Simulation summary

At the r²SCAN ΔSCF on r²SCAN+rVV10 geometries level, a C atom (in C2H5OSb; bonded to 3 H and C) of the adsorbed product of the step O-Sb(OEt)2* + H → O-Sb(OEt)* + EtOH (earlier: Sb(OEt)3 binds at O-H and loses OEt as EtOH) on α-cristobalite SiO2(101) surface with 4.9 single silanol groups per nm² (coverage 0.61 per nm²) (remark: its lab check passed, but had no case like this; the product may have lower forms; less sure, as electrons probably drifted into a level that the hole pulls down) shows a core-level C 1s binding energy (from the vacuum level of the adsorbate-free surface, calibrated to one measured line) of 289.94 eV.
At the r²SCAN ΔSCF on r²SCAN+rVV10 geometries level, a C atom (in C8H20N2Si; bonded to 3 H and C; one of 4 alike) of reacted SiH2(NEt2)2 (split into C8H20N2Si (on O and Ru) and 2 × H (on Ru)) on Ru(0001), with a quarter layer of O in hcp hollows (2×2) (coverage 0.57 per nm²) (remark: its lab check passed, but had no case like this; other products may be lower) shows a core-level C 1s binding energy (from the Fermi level, calibrated to one measured line) of 284.78 eV.
At the HSE06 ΔSCF on r²SCAN+rVV10 geometries level, a C atom (in C2H6Al; bonded to 3 H and Al; one of 2 alike) of the adsorbed product of the step Ge-H* + AlMe3 → Ge-AlMe2* + CH4 on H/Ge(100)-(2×1) (1 ML, one H per dimer atom) (coverage 0.78 per nm²) (remark: its lab check passed, but had no case like this; the product may have lower forms) shows a core-level C 1s binding energy (from the vacuum level of the adsorbate-free surface, calibrated to one measured line) of 288.55 eV.
At the HSE06 ΔSCF on r²SCAN+rVV10 geometries level, a C atom (in C4H10Ga; bonded to 3 H and C; one of 2 alike) of the adsorbed product of the step O-H* + GaEt3 → O-GaEt2* + C2H6 on hydroxylated bixbyite In2O3(111), with 3.4 bridging OH per nm² (coverage 0.56 per nm²) (remark: its lab check passed, but had no case like this; the product may have lower forms) shows a core-level C 1s binding energy (from the vacuum level of the adsorbate-free surface, calibrated to one measured line) of 288.80 eV.
According to HSE06 ΔSCF on r²SCAN+rVV10 geometries, a C atom (in C4H10Ga; bonded to 3 H and C; 2.2 Å above the adsorbate-free surface's top heavy atom) of the adsorbed product of the step GaEt3 → GaEt2* + Et* on HfO2(-111) (monoclinic, clean surface) (coverage 0.76 per nm²) (remark: its lab check passed, but had no case like this; the product may have lower forms) has a core-level C 1s binding energy (from the vacuum level of the adsorbate-free surface, calibrated to one measured line) of 289.68 eV.
At the r²SCAN ΔSCF on r²SCAN+rVV10 geometries level, a C atom (in C2H6Al; bonded to 3 H and Al; one of 2 alike) of the adsorbed product of the step AlMe3 → AlMe2* + Me* on pristine aluminum (111) substrate (coverage 0.91 per nm²) (remark: its lab check passed, but had no case like this; the product may have lower forms) shows a core-level C 1s binding energy (from the Fermi level, calibrated to one measured line) of 283.33 eV.
At the HSE06 ΔSCF on r²SCAN+rVV10 geometries level, a C atom (in C2H5S; bonded to 3 H and C) of reacted EtSH (split into C2H5S (on Si) and H (on Si)) on clean silicon (111) surface with its 2×2 adatom–rest-atom reconstruction (coverage 0.65 per nm²) (remark: its lab check passed, but had no case like this; the real surface's full reconstruction is left out; other products may be lower) shows a core-level C 1s binding energy (from the vacuum level of the adsorbate-free surface, calibrated to one measured line) of 289.42 eV.
At the r²SCAN ΔSCF on r²SCAN+rVV10 geometries level, a C atom (bonded to 3 H and N; one of 4 alike) of intact adsorbed W(NtBu)2(NMe2)2 on amorphous Al2O3 with 7.2 OH per nm² (coverage 0.45 per nm²) (remark: its lab check passed, but had no case like this; one small patch, and a learned potential made the glass; the surface is metastable, as it has a lower form; at best metastable, as a reacted form is lower) shows a core-level C 1s binding energy (from the vacuum level of the adsorbate-free surface, calibrated to one measured line) of 290.00 eV.
At the RPBE ΔSCF on r²SCAN+rVV10 geometries level, a C atom (bonded to N and 3 C) of intact adsorbed tBuNH2 on Ir(111), with a quarter layer of O in fcc hollows (2×2) (coverage 0.98 per nm²) (remark: its lab check passed, but had no case like this) shows a core-level C 1s binding energy (from the Fermi level, calibrated to one measured line) of 285.90 eV.
At the r²SCAN ΔSCF on r²SCAN+rVV10 geometries level, a C atom (in C2H5; bonded to 3 H and C) of reacted AlEt3 (split into C4H10Al (on Al and N) and C2H5 (on Al)) on clean AlN(10-10) (coverage 1.08 per nm²) (remark: its lab check passed, but had no case like this; other products may be lower) shows a core-level C 1s binding energy (from the vacuum level of the adsorbate-free surface, calibrated to one measured line) of 289.65 eV.
At the HSE06 ΔSCF on r²SCAN+rVV10 geometries level, a C atom (in C12H33HfN4; bonded to 3 H and N; C-N 1.45 Å; one of 3 alike) of reacted Hf(NEtMe)4 (turned into C12H33HfN4 (with H from the slab, on O)) on β-Si3N4(0001) with 6.0 OH and 6.0 NH per nm² (coverage 0.67 per nm²) (remark: its lab check passed, but had no case like this; the surface is metastable, as it has a lower form; other products may be lower) shows a core-level C 1s binding energy (from the vacuum level of the adsorbate-free surface, calibrated to one measured line) of 290.92 eV.
At the HSE06 ΔSCF on r²SCAN+rVV10 geometries level, a C atom (in C6H18HfN3; bonded to 3 H and N; one of 6 alike) of reacted Hf(NMe2)4 (split into C6H18HfN3 (on O and Ti) and C2H6N (on Ti)) on pristine (110) facet of rutile-type TiO2 (coverage 0.87 per nm²) (remark: its lab check passed, but had no case like this; other products may be lower) shows a core-level C 1s binding energy (from the vacuum level of the adsorbate-free surface, calibrated to one measured line) of 291.12 eV.